Computed values

We ran mTASK on the (10-10) face of Al1 Mg1 Zr1 in P-62m, no. 189 (13.6 Å film) and found that its DOS within ~0.2 eV of EF is 0.673 states/eV per atom.